1. Co1 Fe3 Ni1 Pt1 [Amm2]: GGA-PBE a-axis length 3.626 angstrom, lattice parameter b 3.715 angstrom, cell parameter along the c axis 10.93 angstrom, crystal density 10.83 g cm⁻³, mean nearest-neighbour distance 2.528 angstrom, minimum atomic pair distance r_min 2.485 angstrom